Calculated properties

| compound | case | theory | remark | minimum segregation energy over all sites, relative to a substitutional site in bulk Cu (negative if bound) [eV] |
|---|---|---|---|---|
| Si-doped Σ7 (321)[1̄11] symmetric tilt grain boundary in fcc Cu | 1 solute atom per 0.96 nm² | DFT-r2SCAN | this method missed its lab check | -0.39 |